DFT results

Q: What does r2SCAN give for the AlReSc2(311) surface (space group Fm-3m)?
A: The work function Φ is 3.67 eV.

Q: What does PBEsol give for the Ga2Ir2Si(01-12) surface (space group P-3m1)?
A: The work function Φ is 4.90 eV.

Q: What does r2SCAN+rVV10 give for the rhombohedral Sb(01-15) surface?
A: The work function Φ is 4.52 eV.
Experiment gives Sb (R-3m) a work function of 4.55 eV (polycrystal, preferred literature value).

Q: What does r2SCAN give for the Re3Pb3O11(111) surface (space group Pn-3)?
A: The work function Φ is 5.44 eV.

Task: estimate the r2SCAN result for the Sc6O5N(11-1) surface (space group C2/m).
Answer: work function Φ 3.17 eV

Q: What does r2SCAN give for the NiGe(10-10) surface (space group P6/mmm) (without spin polarization)?
A: The work function Φ is 4.73 eV.

Q: What does r2SCAN give for the (120) surface of Mn4FeAs4 (space group I4/m)?
A: The work function Φ is 4.62 eV.

Q: What does r2SCAN give for the Zr3AlN2(10-10) surface (space group P6_3/mmc)?
A: The work function Φ is 3.34 eV.

Task: estimate the PBEsol result for the AlWB MAB phase(010) surface.
Answer: work function Φ 3.52 eV

Task: estimate the r2SCAN+rVV10 result for the (10-17) surface of NaThS2 (space group R-3m).
Answer: work function Φ 2.56 eV

Q: What does r2SCAN give for the (111) surface of Cu3Ga3Al4 (space group Im-3m)?
A: The work function Φ is 4.25 eV.

Q: What does r2SCAN give for the ZnAgPd2(102) surface (space group P4/mmm)?
A: The work function Φ is 4.62 eV.

Q: What does r2SCAN give for the (103) surface of LaRu2Sn2 (space group P4/nmm)?
A: The work function Φ is 4.07 eV.

Q: What does r2SCAN+rVV10 give for the Ge3Te4(0001) surface (space group R-3m)?
A: The work function Φ is 4.92 eV.

Q: What does r2SCAN give for the NiNb2(310) surface (space group I4/mcm) (without spin polarization)?
A: The work function Φ is 4.02 eV.

Task: estimate the r2SCAN result for the Sc12C5S7(13-3) surface (space group C2/m).
Answer: work function Φ 3.19 eV

Task: estimate the r2SCAN result for the Ga8Cu2Na(100) surface (space group I4/mmm).
Answer: work function Φ 4.17 eV

Q: What does r2SCAN give for the (01-13) surface of Ti4B2N3 (space group P-3m1)?
A: The work function Φ is 3.37 eV.

Q: What does r2SCAN give for the Ni2SrGe(001) surface (space group Pmmn) (without spin polarization)?
A: The work function Φ is 2.04 eV.

Task: estimate the r2SCAN result for the (112) surface of Li2PdSi (space group P42/mmc).
Answer: work function Φ 3.32 eV

Task: estimate the r2SCAN result for the NiV4B4(112) surface (space group C2/m) (without spin polarization).
Answer: work function Φ 4.76 eV

Q: What does r2SCAN+rVV10 give for the NbGeSb(001) surface (space group P4/nmm)?
A: The work function Φ is 5.00 eV.

Task: estimate the r2SCAN result for the Ru3W(20-21) surface (space group P6_3/mmc).
Answer: work function Φ 4.83 eV

Task: estimate the r2SCAN+rVV10 result for the PtPbSe(010) surface (space group Pca2_1).
Answer: work function Φ 5.43 eV

Task: estimate the PBEsol result for the In2CsSbAs(102) surface (space group Pmmn).
Answer: work function Φ 3.72 eV

Task: estimate the r2SCAN result for the rock-salt MnN(100) surface.
Answer: work function Φ 3.75 eV

Task: estimate the r2SCAN result for the Os3NiLa2(0001) surface (space group R-3m) (without spin polarization).
Answer: work function Φ 2.17 eV

Task: estimate the r2SCAN result for the B2 PdCa(111) surface.
Answer: work function Φ 3.10 eV

Task: estimate the r2SCAN result for the Ga8AuMg2(103) surface (space group P4/mmm).
Answer: work function Φ 4.15 eV

Task: estimate the r2SCAN result for the Sn4Pa(101) surface (space group I4/m).
Answer: work function Φ 4.20 eV

Task: estimate the r2SCAN+rVV10 result for the BiNd2O2(101) surface (space group I4/mmm).
Answer: work function Φ 3.90 eV

Q: What does r2SCAN+rVV10 give for the Sr3Ge2P2(20-1) surface (space group P2_1/m)?
A: The work function Φ is 2.47 eV.